First-principles data

crystal; space group; case; method; remark; result
surface-bound N(CH3)3 on the (0001) facet of ruthenium; -; periodic surface cell of 1.02 square nanometres; optB88-vdW//rev-vdW-DF2; -; "average E_ads at 1.0 adsorbates/nm², negative for exothermic adsorption -1.35 eV; average E_ads at 2.0 adsorbates/nm², negative for exothermic adsorption -1.17 eV; average E_ads at 2.9 adsorbates/nm², negative for exothermic adsorption -1.02 eV"
loss of one O atom from adsorbed CFO to the Mo(110) surface, leaving CF* and O*; -; -; harmonic transition-state theory on rev-vdW-DF2; this method missed its lab check on barriers; "log10(k_f/s⁻¹) at 200 °C 9.7; log10(k_f/s⁻¹) at 300 °C 10.2; log10(k_f/s⁻¹) at 400 °C 10.6; base-10 logarithm of the per-site reverse rate constant in s⁻¹ at 300 °C and unit coverages -3.5"
α-cristobalite SiO2(101) with 4.9 single silanols per nm²; -; band of the scissor of SiH2 bonded to I and O (one mode per cell) at the reacting site after the step O-H* + SiH2I2 → O-SiH2I* + HI, 1.6 nm² cell; DFT (PBEsol); "not checked against measurements; the product may have lower forms; rough, from few k-points"; absolute IR intensity A per cell (E ∥ surface, both directions summed) 74 km/mol
a regular Hf-O bond near the interface of amorphous HfO2 on amorphous InGa3Zn2O8; -; 3.0 Å into the amorphous HfO2 from interface 1, total charge 0, reaction: Hf-O + H2O → Hf-OH + H-O; r2SCAN meta-GGA; "one path at one site in one model; a route with other bond changes is lower; may include a change elsewhere in the stack; the products have a lower arrangement; not checked against measurements"; barrier height for the reverse reaction 0.79 eV
rock salt Al0.67Sc0.33N with P on 8.33% of the anion sites; -; zero stress, one Al32Sc16P4N44 special quasirandom structure (SQS); HSE06 on r²SCAN+rVV10 geometries; the same calculation in r2SCAN+rVV10 missed its lab check; E − E_wz 226.4 meV per formula unit
hydroxylated bixbyite Y2O3(111) (3.1 bridging OH per nm²) with adsorbed MoO2Cl2; -; 0.52 intact molecules per nm²; rev-vdW-DF2//r²SCAN+rVV10; "not checked against measurements; at best metastable, as a reacted form is lower in r2SCAN+rVV10"; energy of adsorption, negative when adsorption is favorable -2.61 eV
amorphous InGaZnO4 of low density (5.53 g/cm³); -; "O atom (bonded to 2 In and 2 Zn; 2.71 Å from the defect) at interstitial H (charge -1; as H on metal; nearest metals Ga at 1.6 Å, In at 2.5 Å, In at 2.5 Å, Zn at 2.6 Å and Ga at 2.6 Å)"; LAK on r²SCAN geometries; "such values missed their lab check; a learned potential made the glass; usually not the lowest form at this charge"; C_Q (e²qQ/h) of ¹⁷O -1.53 MHz
monoclinic HfO2; P21/c, #14; F–H defect pair (F_O–H_i), O site, CN = 3 (Hf), d_avg = 2.08 Å, M = 0 μB (q = 0), 1 μB (q = -1); r2SCAN meta-GGA; "one charge is never the lowest (negative U); one charge would lose its carrier to a band; the host also self-traps holes; such energies were too low in their lab check"; classical (Franck-Condon) emission energy for radiative hole capture at charge -1 3.93 eV
two-atom system of uncharged S and Hf in free space; -; lowest electronic state found, relative to the separated-atom limit; scalar-relativistic Hartree-Fock; "not checked against measurements; lacks spin-orbit coupling, which matters here"; "interaction energy at a separation of 1.5 Å 13.52 eV; interaction energy at a separation of 1.6 Å 7.089 eV; interaction energy at a separation of 1.8 Å -0.173 eV; interaction energy at a separation of 2 Å -3.021 eV"
elementary step CH2CHCH2* + O* → CH2CCH2* + OH* on Ir(111); -; -; RPBE//rev-vdW-DF2; not checked against measurements; surface reaction energy ΔE, each adsorbate in its own cell 0.22 eV
bare (100)-oriented germanium surface with asymmetric dimers in a primitive (2×2) pattern; -; "surface Ge atom (bonded to 3 Ge, and to O of the adsorbate; 3.2 Å below the adsorbate-free surface's top heavy atom) beside reacted O3 (split into O (on Ge) and O2 (on Ge)), surface coverage 0.78 nm⁻²"; r²SCAN on r²SCAN+rVV10 geometries; other products may be lower; "ground-state q_Bader(Ge) 0.46 e; Ge Bader charge (core-hole state, incl. hole charge) 0.25 e"
Ni(Me-amd) adsorbed on Ni(111); -; Me-amd: N,N'-dimethylacetamidinate; optB88-vdW//rev-vdW-DF2; the same calculation in rev-vdW-DF2 missed its lab check; E_f (vs. Ni(s), CH4(g), NH3(g), H2(g)) 3.94 eV
epitaxial Al0.25Ga0.75As constrained to the in-plane lattice of its GaAs(001) substrate; -; "Ga atom (bonded to 4 As at 2.46 Å; 6.4 Å into the Al0.25Ga0.75As from the interface) in a stack"; HSE06 ΔSCF; "atoms' shifts narrowly missed their lab check; one small model of the interface; the alloy is an ordered stand-in; includes this model's interface dipole"; Ga 2p CLS vs. mean BE inside GaAs 0.04 eV
Zn2SiO4 glass; -; reaction Si-O + HF → Si-F + H-O of one molecule with one Si-O bond, at a representative 1.65 Å Si–O bond, with the attacked Si coordinated by 4 O, and the leaving O by 1 Si and 2 Zn at 117° and 134° to that bond; transition-state theory on r²SCAN+rVV10; "not checked against measurements; a learned potential made the glass; other bonds change too; the search is unsure in glasses with a metal; the highest of 3 saddles; no tunnelling or back reaction"; "log₁₀ of the pseudo-first-order rate constant per bond in s⁻¹, in equilibrium with gas at 1 bar and 400 °C -1.3; log₁₀ of the pseudo-first-order rate constant per bond in s⁻¹, in equilibrium with gas at 1 bar and 900 °C 1.5"
the reaction CH3NC(CH3)NC* → CH3CNCH3* + CN* on Al/Ni-terminated NiAl(110); -; -; RPBE//rev-vdW-DF2; -; activation energy from the adsorbed reactant 1.16 eV
oxygen replacing one silicon atom in the topmost atomic plane of the nickel/silicon-terminated (010) surface of NiSi; -; c > a > b cell setting, O does not stay on the site when relaxed; r²SCAN+rVV10 on rescaled rev-vdW-DF2 geometries; "the same calculation in rev-vdW-DF2 missed its lab check on pure metals; a host atom moved far off its site"; "O_Si defect formation energy with chemical potentials from gas-phase H2O minus H2 for O and the elemental solid for Si 0.74 eV; E_segr from a like site at 5.0 Å depth to this site (negative if exothermic) -2.43 eV"